Calculated properties

With LDA, we obtain for Sr$_2$RuS$_4$ (I4/mmm, tetragonal) an electronic DOS in a window of about ±0.2 eV centered on the Fermi energy of 0.705 states/eV per atom.